Formula  Space group  System  Method  Remark  Result
Li10N3Br  P-6m2  +2% biaxial strain in the (0001) plane, other dimensions held  DFT-HSE06  -  average nearest-neighbor distance ⟨dNN⟩ 2.051 Å; shortest Br–neighbor distance in the first coordination shell 2.917 Å; distance from Br to its farthest first-shell neighbor 2.917 Å
Sc2Ir  I4/mmm  -  DFT (LDA)  -  formation energy -0.69 eV atom⁻¹
Fe₅SiAs  P4/mmm, #123  -  DFT-PBEsol  -  DOS near EF (about ±0.2 eV) 1.110 states/eV per atom; spin polarization P close to the Fermi level -68.07 %; G_Hill 44.91 GPa; Young's modulus E in the Hill approximation 125.1 GPa; elastic tensor component C11 299.4 GPa; elastic tensor component C12 114.8 GPa
ZrTi3Te8  R-3m  -  OFR2  doubtful  DOS near EF (about ±0.4 eV) 0.424 states/eV per atom
Sc₂SiTe  R3̄m, #166  +2% biaxial strain in (101̄0), no Poisson relaxation  DFT-PBEsol  -  lowest optical-branch frequency at the BZ center (negative for an imaginary mode) 128.4 cm-1
K₃TaSe₃S  Cm, #8  -  DFT-PBEsol  -  bulk modulus B 19 GPa
In2Ga2AlAs5  I-4m2  +0.8% biaxial strain in the (001) plane  WC  -  calculated minimum direct band gap 0.238 eV
YAu₅  P6̄2m, #189  -  optB88-vdW  -  average volume per atom 19.5 Å³ per atom
HfPt4  I4/m  on the lattice of VPt4  DFT-PBEsol  -  DOS near EF (about ±0.2 eV) 0.903 states/eV per atom
half-Heusler ZrPdGe  F-43m  -  DFT (LDA)  -  calculated energy band gap 0.73 eV
Ti5Si  R32  -  N12-SX  -  calculated energy band gap 0.00 eV
Ca₂CdTe₂S  Immm, #71  at the lattice parameters of Ca₂MgTe₂S  DFT (LDA)  -  calculated energy band gap 0.70 eV